DFT results

Mg2BiTe2 in P-3m1, (0001)-oriented surface by r2SCAN+rVV10 => surface formation energy 0.1 J/m^2
TiO7N2 in Cmc21, (310)-oriented surface by r2SCAN+U+rVV10 => surface formation energy 0.2 J/m^2
AuCsTe in R-3, (10-11)-oriented surface by r2SCAN+rVV10 => surface formation energy 0.2 J/m^2
Mn3Co2As5 in P63/mmc, (10-10) surface by r2SCAN => surface formation energy 1.1 J/m^2
Rb2GeBr4 in P21/m, (10-1) surface by r2SCAN (remark: perhaps lowered by a distortion) => surface formation energy 0.1 J/m^2
V5GaC2 in Immm, (103) surface by r2SCAN => surface formation energy 2.6 J/m^2
Nb2Sb3S4 in P21/m, (001)-oriented surface by r2SCAN+D4 => surface formation energy 0.3 J/m^2
Ta4Fe2Al in P6/mmm, (20-21) surface by r2SCAN => surface formation energy 2.8 J/m^2
Bi3Sr4 in I-43d, (310)-oriented surface by r2SCAN+rVV10 => surface formation energy 0.6 J/m^2
ZrSb2 in I4/mcm, (110)-oriented surface by r2SCAN => surface formation energy 1.0 J/m^2
Cu6Ge in R-3m, (21-37)-oriented surface by r2SCAN => surface formation energy 1.4 J/m^2
Pt2Ti4B9 in P3m1, (0001)-oriented surface by r2SCAN => surface formation energy 1.9 J/m^2
W3Ru2SiC in Fd-3m, (111) surface by r2SCAN => surface formation energy 2.6 J/m^2
(CO2)(TeF6) in R-3, (3-2-12) surface by r2SCAN+rVV10 => surface formation energy 0.1 J/m^2
Cu4La3BaO12 in Im-3, (201)-oriented surface by r2SCAN => surface formation energy 1.4 J/m^2
LiBi4S7 in C2/m, (20-3) surface by r2SCAN+rVV10 => surface formation energy 0.3 J/m^2